Simulation summary

Within HSE06 hybrid DFT, the B-Li pair (B_{Ga}–Li_{Ga}) in hexagonal GaN (charge -1, spin 1/2, about C1 symmetry, nucleus: Ga with 4 N at 1.92 to 2.02 Å, 2.02 Å from the atom with the most spin) (remark: the isotropic part lacks core polarization) is found to have a principal ⁶⁹Ga hyperfine value (smallest in size) of -82.7 MHz, a principal ⁶⁹Ga hyperfine value (middle in size) of -87.7 MHz and a principal ⁶⁹Ga hyperfine value (largest in size) of -93.0 MHz.